First-principles data

Q: What does PBEsol on rescaled r2SCAN geometries give for a freestanding 0.81-nm-thick (112)-oriented thin film of Pt2Si [I4/mmm] (4 atomic layers) (remark: not checked against measurements)?
A: The energy per atom relative to the bulk crystal at 0 K is 0.393 eV atom⁻¹ and the excess energy normalized by the nominal surface area at 0 K is 1.67 J/m2.